Computed values

| formula | space group | case | theory | relaxation volume difference ΔΩ_rel (pair minus sum of isolated defects) [Å^3] | maximum host-atom displacement [Å] | Bader charge on Mo [e] | shortest molybdenum-copper distance [Å] | displacement of Mo from the ideal lattice site [Å] | Bader charge on P [e] |
|---|---|---|---|---|---|---|---|---|---|
| Cu | Fm-3m, No. 225 | pair of substitutional Mo and P atoms on the Cu sublattice, 108-site cell, d_pair = 4.46 Å, site-to-site distance 4.37 Å, 2 host neighbors in common | DFT (r2SCAN) | 0.1 | 0.06 | 0.55 | 2.56 | 0.02 | -0.56 |